Computed values

crystal, method, remark, energy change on adsorbing an isolated atom on the surface (negative if bound) [eV]
lone Ni ad-atom on Cu(100), r2SCAN+rVV10, this method missed its lab check on metal adatoms, -3.425